1. BaIn2Te4 [P4/nbm], (101) surface, 13.6 Å film: r2SCAN meta-GGA VBM depth below vacuum 5.44 eV
2. Al2AgV [P4/mmm, tetragonal]: DFT (PBEsol) (remark: without LO-TO splitting) ω_max(Γ) 335 cm-1
3. GaIn2BP4 [Pmm2, orthorhombic]: r2SCAN meta-GGA ρ 4.431 g/cc, mean nearest-neighbour distance 2.234 Å, lattice parameter a 3.804 Å, lattice parameter b 7.634 Å, cell length c 5.602 Å, mean Ga–neighbor distance (4 nearest neighbors) 2.390 Å
4. Zn3CdS2Se2 [Pm, monoclinic], neutral vacancy on the selenium sublattice (V_Se) (next to 4 Zn), 32-atom supercell: r2SCAN+D3(BJ)-ATM theoretical widest band gap in the vicinity of the Fermi level 2.248 eV, theoretical ε(lowest unoccupied) − ε(highest occupied) 2.248 eV
5. SnAlLa14 [P4/mmm, tetragonal], neutral vacancy on the lanthanum sublattice (V_La) (site 2 of 5), 32-atom supercell, elemental reference states: r2SCAN meta-GGA formation enthalpy 1.27 eV
6. MoSi2-type PdTi2, rhenium substitutional on titanium (Re_Ti), 1 of 18 replaced: r2SCAN meta-GGA lattice parameter a 3.091 Å, cell length c 9.968 Å, average bond length at the dopant site (14 nearest neighbors) 2.935 Å, volume change per atom -0.352 %
7. CdZn2SSe2 [I-4m2], P substituting for Se, 1 in 10: HSE06 hybrid DFT (remark: doubtful: it includes the strain energy of another functional's geometry) substitution energy 2.30 eV
8. WCrN2 [R3m, rhombohedral], (11-20) surface plane, 7.1 Å slab: r2SCAN meta-GGA (remark: not the ground state) mean nearest-neighbour distance 2.034 Å, vertical distance between the film's topmost and bottommost nuclei 6.098 Å, smallest interatomic separation 1.934 Å
9. TiPt2Ga [P63/mmc], (10-10) surface, 3.6 Å film: DFT (PBEsol) E_surf 2.45 J m⁻²
10. NbVGe2Sb2 [P4mm], Zr substituting for Nb, 1 in 4: r2SCAN meta-GGA substitution energy -0.67 eV
11. ScPd2Pb [Fm-3m], (110) surface, 9.3 Å film: DFT (PBEsol) vacuum work function 4.04 eV
12. LuNaSe2 [R-3m, rhombohedral], (11-20) surface plane, 8.0 Å slab: sX-LDA theoretical minimum direct band gap 2.646 eV